Simulation summary

[MACE-MPA-0 (machine-learned potential)] ordered Al₁.₅Ga₀.₅O₃ in R32, #155, R32 order with 39% unlike pairs: energy relative to the R3 order = 7.847 meV/atom